Calculated properties

- SnBaF₄ in P4/mmm: MS1 average volume per atom 18 Å^3/atom
- InSn in P4/mmm, -1% uniaxial strain along [100]: SevenNet-0 (machine-learned potential) average volume per atom 28 Å^3/atom